First-principles data

Calculations on Cu2CdHfSe2Te2 (Fmm2) (+1% biaxial strain in the (001) plane) with SevenNet-0 (machine-learned potential) yield a volume of 28.0 Å3/atom.
Calculations on MoRu2Ni2 (I4mm) (+1.5% shear strain between [001] and [110]) with PBEsol yield a lowest zone-center optical phonon frequency (negative if imaginary) of 114.6 1/cm.
With PBEsol, we obtain for MnPd5 (Cmmm) an average DOS within approximately ±0.2 eV of the Fermi level of 1.158 states/eV per atom, a DOS spin polarization near EF of 13.13 % and a largest atomic spin magnetic moment of 3.906 μB.
Calculations on HfTiZn (P4/nmm) with HSE06 (remark: doubtful: it relaxed to a cell whose proportions differ from the given one's by over 8%; without LO-TO splitting) yield a highest-frequency Γ mode without LO–TO splitting of 295 1/cm.
With optB86b-vdW, we obtain for Ta3S2 (I4/mmm) (on the lattice of V3S2) a calculated band-gap energy of 0.00 eV.
Calculations on BaMg7O8 (P-6m2) with PET-OMat-S (machine-learned potential) yield a frequency of the highest optical mode at Γ in the computed cell of 633.6 1/cm.
Calculations on CdTl2Cl2 (I4/mmm) with mBJ yield an electron effective mass of 0.34 mₑ.
With LDA, we obtain for ZrSn2S3Se3 (P3m1) (-0.5% biaxial strain in the (0001) plane) an energy difference ΔE with respect to the unstrained lattice of 0.560 meV per atom and a mean in-plane stress (negative in compression) of -0.742 GPa.